Calculated properties

Formula  System  Method  Remark  Result
the reaction CH2OH* → CHOH* + H* on Al/Cu-terminated η2-CuAl(001) (axes b < c < a)  -  harmonic transition-state theory on RPBE//rev-vdW-DF2  -  log10(kf/s⁻¹) at 200 °C -2.4; log10(kf/s⁻¹) at 300 °C 0.4; log10(kf/s⁻¹) at 400 °C 2.5; base-10 logarithm of the per-site reverse rate constant in s⁻¹ at 300 °C and unit coverages 7.1
Ru(C2H5)Cp(CO)2* → Ru(CH3CH)Cp(CO)2* + H* on Ru(10-15) precovered with 8.9 CO per nm²  cell cross-section 1.69 nm^2  harmonic transition-state theory on r2SCAN+rVV10//rev-vdW-DF2  the same calculation in rev-vdW-DF2 missed its lab check on clean surfaces' barriers; may be too fast, as any rise to the separated fragments isn't counted  log10(kf/s⁻¹) at 200 °C 13.0; log10(kf/s⁻¹) at 300 °C 13.1; log10(kf/s⁻¹) at 400 °C 13.1